r²SCAN gives intermetallic Fe2Ga3Al5 in Cmcm, No. 63 a largest atomic moment of 1.10 μB, a magnetisation of 0.00 T and a size of the spin polarisation at Fermi level of 0.00 %.
r2SCANh gives zirconium ruthenium oxide (ZrRuO4) in I41md, No. 109 a largest atomic moment of 1.14 μB, a magnetisation of 0.00 T and a lead of parallel spins over the best other order of -91 meV per magnetic atom.